First-principles data

compound	symmetry	theory	bulk modulus [GPa]
tetragonal Ga2NbRh3	P4/mmm	DFT-r2SCAN	226